DFT results

| Crystal | Space group | Case | Theory | Remark | Result |
|---|---|---|---|---|---|
| Nb3Mn8Si | P3m1 | point defect V(Mn)^0 (next to 6 Mn), periodic cell with 36 atoms | PBEsol+DMFT | - | maximum dynamically screened moment of a d shell in the paramagnetic state 1.911 Bohr magnetons; highest instantaneous on-site magnetic moment of the d electrons 2.738 Bohr magnetons |
| (001) NaRhF6 surface | Fm-3m | 8.3 Å thick layer | r²SCAN | - | largest single-site spin moment (m_max) 1.100 Bohr magnetons |
| RbK3Na2Li2Te4 | Fmm2 | - | HSE | - | CBM effective mass 0.24 m_0 |
| Zr3IrNi2Zn3 | P-62m | - | SevenNet-l3i5 (machine-learned potential) | - | bulk modulus K 129 GPa |
| (100) AgSbS2 surface | P4mm | 8.2 Å thick layer | WC | - | electron affinity χ 4.54 eV |
| Ti7Co6 | R-3m | - | GGA-PBEsol | - | mean density of states in a window of roughly ±0.4 eV centred on E_F 1.113 states/eV per atom; VRH shear modulus G 67.86 GPa; Young's modulus (Voigt–Reuss–Hill average) 181.3 GPa; elastic tensor component C11 323.6 GPa; elastic tensor component C12 98.98 GPa; elastic tensor component C13 135.1 GPa |
| Hf5ZrO6 | P-6 | - | HSE | - | E_form -2.68 eV/atom |
| (100) NbRh8 surface | I4/mmm | 8.1 Å thick layer | GGA-PBEsol | - | work function 4.56 eV |
| HfRuGe | Cc | - | GGA-PBEsol | - | mean density of states in a window of roughly ±0.4 eV centred on E_F 0.378 states/eV per atom |
| TmMnO3 | Pnma | - | SevenNet-l3i5 (machine-learned potential) | - | V/N 11.4 Å³/atom |
| LaAu3In4 | P4/mmm | - | r²SCAN | - | lattice parameter a 4.544 angstrom; cell parameter along the c axis 9.234 angstrom |
| BaLaTe2 | R3m | point defect Sr(Ba), on 1 of 7 sublattice sites | LDA | - | mean density of states in a window of roughly ±0.4 eV centred on E_F 0.537 states/eV per atom |
| Ta2WMoO11 | R3m | - | mBEEF | - | calculated max. energy gap near E_F 3.103 eV; calculated HOMO-LUMO gap 3.103 eV |
| Cs2CaMgBi2 | P-4m2 | - | GGA-PBEsol | - | V/N 40.4 Å³/atom |
| Ti4InBiN2 | P-6m2 | point defect B(N), on 1 of 8 sublattice sites | r²SCAN | - | substitution energy 2.04 eV |
| (001) Na3Ca2BiO6 surface | Fddd | 10.0 Å thick layer | HSE | - | ⟨d_NN⟩ 2.213 angstrom; distance between the top and bottom atomic planes of the slab 8.153 angstrom; shortest interatomic contact 2.077 angstrom |
| (11-20) CaPtAl2 surface | R3m | 10.8 Å thick layer | GGA-PBEsol | - | calculated bandgap energy 0.00 eV |
| Ca2CdI6 | P-31m | sheet, 1 layer | rVV10 | - | energy of cleavage 0.24 J/m^2 |
| Sc3CuAl2 | - | (101) surface slab, roughly 12 Å in thickness, a {310} face of the cubic parent, outermost aluminum substituted with gallium | HSE | - | mean density of states in a window of roughly ±0.2 eV centred on E_F 0.394 states/eV per atom |
| Hf3Zr3P2As2 | Cm | - | HISS | - | mean density of states in a window of roughly ±0.4 eV centred on E_F 0.331 states/eV per atom; energy of mixing ΔE_mix (reference states: Hf3PAs and Zr3PAs, both in space group Cmcm) -1.080 meV/atom |
| ErPdAsP | P4/nmm | (100) surface, 3.9 Å film | PBEsol+SOC | - | work function 4.29 eV |
| HfZr2B6 | P6/mmm | Ti substituting for Zr, 1 in 12 | HSE | - | mean density of states in a window of roughly ±0.4 eV centred on E_F 0.084 states/eV per atom |
| Ta2Si | I4/mcm | - | OFR2 | - | mean density of states in a window of roughly ±0.4 eV centred on E_F 0.580 states/eV per atom |
| Al | Fm-3m | Ta substituting for Al, 6.25% Ta | MN15-L | - | mean density of states in a window of roughly ±0.4 eV centred on E_F 0.413 states/eV per atom |
| KNaPdSe2 | Cmc21 | (110) surface, 10.7 Å film | HSE | - | calculated bandgap energy 0.30 eV |
| Ag10In3SnSb2 | Pm | point defect V(Sb)^0 (next to 5 Ag, 2 In and 2 Sn), relative to the pure elements, supercell of 32 atoms | SOGGA | doubtful: it includes the strain energy of another functional's geometry | energy of formation 1.24 eV |
| (001) Ta3Nb2C5 surface | Immm | 15.7 Å thick layer | GGA-PBEsol | - | mean density of states in a window of roughly ±0.2 eV centred on E_F 0.380 states/eV per atom |
| TiNi5Cu2 | I4/mmm | point defect V(Ti)^0, relative to the pure elements, supercell of 32 atoms | r²SCAN | - | energy of formation 3.73 eV |
| (110) TaIrZn2 surface | F-43m | 10.9 Å thick layer | r²SCAN+SOC | - | surface energy σ 2.02 J/m^2 |
| HfTaAu | P4/nmm | - | GGA-PBEsol | - | elastic tensor component C33 263.0 GPa; elastic tensor component C44 81.60 GPa; Poisson's ratio (Voigt–Reuss–Hill average) 0.323; longitudinal wave velocity of the polycrystalline aggregate 3.970 km/s; transverse elastic wave velocity in the polycrystal 2.030 km/s; θ_D from the mean sound velocity 256.4 K |
| cubic TiC | - | point defect Cl(C), on 1 of 27 sublattice sites | SevenNet-l3i5 (machine-learned potential) | - | substitution energy -0.52 eV |
| Hf2ZrRhAu2Al3 | Amm2 | point defect H(i)^0, relative to the pure elements, supercell of 36 atoms | r²SCAN+SOC | doubtful: it includes the strain energy of another functional's geometry | energy of formation 0.11 eV |